DFT results

Within PBEsol, Ga5AlPN5 (space group P3m1) is found to have a bulk modulus B0 of 159 GPa.
Ba3CaTe4 (space group Cmmm) was studied in PBEsol, where its bulk modulus B0 equals 34 GPa.
Ti2WCu (space group P4/mmm) was studied in PET-OMAD-S (machine-learned potential), where its bulk modulus B0 equals 149 GPa.
Within PBEsol, CaPbScIn (space group F-43m) is found to have a bulk modulus B0 of 50 GPa.
BaSrMg4Ag6 (space group P6/mmm) was studied in PET-OMat-S (machine-learned potential), where its bulk modulus B0 equals 46 GPa.
Within PBEsol, Mg2Cd2Zn2TeSe5 (space group Pm) is found to have a bulk modulus B0 of 50 GPa.
Within PET-OMat-S (machine-learned potential), Zn2Cd2SSe2Te (space group P1) is found to have a bulk modulus B0 of 48 GPa.
MgAl2Se2S2 (space group P2) was studied in PET-MAD-S 1.6+D3(BJ) (machine-learned potential), where its bulk modulus B0 equals 50 GPa.
Within r2SCAN+rVV10, Pt2ZrS4Te2 (space group P3m1) is found to have a bulk modulus B0 of 41 GPa.
Cu2CdGeS2Se2 (space group Fmm2) was studied in PBEsol, where its bulk modulus B0 equals 73 GPa.
Within PBEsol, PbZn3Se2STe (space group Cm) is found to have a bulk modulus B0 of 46 GPa.
Within PBEsol, Mo2IrRh (space group Pmm2) is found to have a bulk modulus B0 of 318 GPa.
Ca2Rh6GaSnGe2 (space group P-6m2) was studied in SevenNet-0 (machine-learned potential), where its bulk modulus B0 equals 135 GPa.
CaSnS2 (space group P4/mmm) was studied in LDA, where its bulk modulus B0 equals 66 GPa.
Within PET-MAD-S 1.6 (machine-learned potential), Ta4W2Ru3 (space group P-3m1) is found to have a bulk modulus B0 of 208 GPa.
SnC3Si6 (space group Cm) was studied in PBEsol, where its bulk modulus B0 equals 129 GPa.
Within PBEsol, Cs3KS2 (space group P-4m2) is found to have a bulk modulus B0 of 16 GPa.
In3GaP3Sb (space group Cm) was studied in MACE-MPA-0 (machine-learned potential), where its bulk modulus B0 equals 57 GPa.
Within MACE-MPA-0 (machine-learned potential), BaMgZn2 (space group Amm2) is found to have a bulk modulus B0 of 24 GPa.
Cs3ClI2 (space group P-3m1) was studied in PBEsol, where its bulk modulus B0 equals 11 GPa.
Within PBEsol, Zr3CN2 (space group Cm) is found to have a bulk modulus B0 of 224 GPa.
Within PET-OMAD-S (machine-learned potential), Al5P4As (space group I-4m2) is found to have a bulk modulus B0 of 80 GPa.
Within HSE06, Li2ZrP2 (space group P-3m1) is found to have a bulk modulus B0 of 71 GPa.
Mg3PtSi3Ge2 (space group P-62m) was studied in PET-OMAD-S (machine-learned potential), where its bulk modulus B0 equals 81 GPa.
Within PET-OMat-S (machine-learned potential), V2WRh (space group P4/mmm) is found to have a bulk modulus B0 of 219 GPa.
Within r2SCAN, Y2TeH4 (space group R-3m) is found to have a bulk modulus B0 of 78 GPa.
Li2InScSe3S (space group P1) was studied in PBEsol, where its bulk modulus B0 equals 34 GPa.
Within MACE-MPA-0 (machine-learned potential), LuIr2Al3 (space group P6/mmm) is found to have a bulk modulus B0 of 137 GPa.
lanthanum oxytelluride (La2O2Te) (space group P-3m1) was studied in PBEsol, where its bulk modulus B0 equals 89 GPa.
Within LDA, GaAlB2As2P2 (space group Pm) is found to have a bulk modulus B0 of 103 GPa.
HfZn3 (space group P4/mmm) was studied in PBEsol, where its bulk modulus B0 equals 108 GPa.
Within PBEsol, VSiC2 (space group Pmn21) is found to have a bulk modulus B0 of 211 GPa.